{"compound": "LaCrCoSi₂", "space_group": "P4/nmm, no. 129", "system": "(104)-oriented surface", "method": "DFT (PBEsol)", "surface energy [J/m2]": 1.71}
{"compound": "HfTi₂", "space_group": "P6/mmm, no. 191", "system": "(101̄2)-oriented surface", "method": "r2SCAN meta-GGA", "surface energy [J/m2]": 2.12}
{"compound": "Y2SbTe2", "space_group": "Ibam", "system": "(100) surface", "method": "r2SCAN meta-GGA", "surface energy [J/m2]": 0.54}
{"compound": "TlAgCd₂Te₃", "space_group": "P6₃/mmc, no. 194", "system": "(101̄3)-oriented surface", "method": "r²SCAN+rVV10", "surface energy [J/m2]": 0.35}
{"compound": "ZrTa₂N₂", "space_group": "P6₃/mmc, no. 194", "system": "(0001)-oriented surface", "method": "DFT (PBEsol)", "surface energy [J/m2]": 2.88}
{"compound": "LiMgCr₆GaC₃", "space_group": "P312, no. 149", "system": "(0001)-oriented surface", "method": "r2SCAN meta-GGA", "surface energy [J/m2]": 1.25}
{"compound": "TiMn₄Co₈Si₃", "space_group": "Pm3̄m, no. 221", "system": "(210)-oriented surface", "method": "r2SCAN meta-GGA", "surface energy [J/m2]": 2.60}
{"compound": "Ga₄SnSb₂Se", "space_group": "I4̄2m, no. 121", "system": "(110)-oriented surface", "method": "r²SCAN+rVV10", "surface energy [J/m2]": 0.65}
{"compound": "LiBe₄In₄Al₅Si₆N₂₀", "space_group": "Pc, no. 7", "system": "(010)-oriented surface", "method": "r2SCAN meta-GGA", "surface energy [J/m2]": 1.72}
{"compound": "RbK2Na6Sb3", "space_group": "P-3m1", "system": "(0001) surface", "method": "r2SCAN meta-GGA", "remark": "may be polar", "surface energy [J/m2]": 0.39}
{"compound": "Fe₂Co₄AlGe", "space_group": "R3̄m, no. 166", "system": "(011̄5)-oriented surface", "method": "r2SCAN meta-GGA", "surface energy [J/m2]": 2.50}
{"compound": "Lu2Ta3ReRu8OsSn5", "space_group": "Pmm2", "system": "(010) surface", "method": "r2SCAN meta-GGA", "surface energy [J/m2]": 1.78}
{"compound": "Pt₂In₃Al", "space_group": "Ibam, no. 72", "system": "(011)-oriented surface", "method": "r2SCAN meta-GGA", "surface energy [J/m2]": 1.02}
{"compound": "Mn₃PdP₄", "space_group": "P2₁/m, no. 11", "system": "(011)-oriented surface", "method": "r2SCAN meta-GGA", "surface energy [J/m2]": 1.08}
{"compound": "Ti₂MnCo", "space_group": "Fm3̄m, no. 225", "system": "(331)-oriented surface", "method": "r2SCAN meta-GGA", "surface energy [J/m2]": 2.39}
{"compound": "Er₆CoBr₁₀", "space_group": "P1̄, no. 2", "system": "(011)-oriented surface", "method": "r²SCAN+rVV10", "surface energy [J/m2]": 0.25}
{"compound": "Fe₅Ta₃O₁₅", "space_group": "C2/c, no. 15", "system": "(101̄)-oriented surface", "method": "r2SCAN meta-GGA", "surface energy [J/m2]": 0.89}
{"compound": "Y₂NF₃", "space_group": "P4₂/mcm, no. 132", "system": "(100)-oriented surface", "method": "r2SCAN meta-GGA", "surface energy [J/m2]": 0.93}
{"compound": "Rb₃K₁₁(Se₃)(PO₄)₄", "space_group": "P1, no. 1", "system": "(001)-oriented surface", "method": "r2SCAN meta-GGA", "remark": "may be polar", "surface energy [J/m2]": 0.38}
{"compound": "Hf₃TaFe₈", "space_group": "P3m1, no. 156", "system": "(101̄0)-oriented surface", "method": "r2SCAN meta-GGA", "surface energy [J/m2]": 2.61}
{"compound": "TeO₃ (tellurium trioxide)", "space_group": "C2, no. 5", "system": "(111̄)-oriented surface", "method": "r2SCAN meta-GGA", "remark": "may be polar", "surface energy [J/m2]": 0.39}
{"compound": "Hf₂MnAl₃", "space_group": "R3̄m, no. 166", "system": "(112̄3)-oriented surface", "method": "r2SCAN meta-GGA", "surface energy [J/m2]": 1.91}
{"compound": "Mn4Co4Ni", "space_group": "P-3m1", "system": "(10-13) surface", "method": "r2SCAN meta-GGA", "surface energy [J/m2]": 1.98}
{"compound": "SbO₂ (antimony tetroxide)", "space_group": "C2, no. 5", "system": "(130)-oriented surface", "method": "r2SCAN meta-GGA", "remark": "may be polar", "surface energy [J/m2]": 0.45}